Task: estimate the PBE0-D3(BJ) result for the gas-phase reaction PdMe2(cod) → PdMe(cod) + Me (cod: 1,5-cyclooctadiene).
Answer: Pd-C distance to the leaving ligand in the reactant 2.043 Å, total Wiberg-Mayer bond order to the leaving ligand 0.68, relaxed force constant of the bond that breaks 206 N/m, Bader charge on the leaving ligand in the reactant -0.24 e and electronic dissociation energy to unrelaxed fragments 284 kJ/mol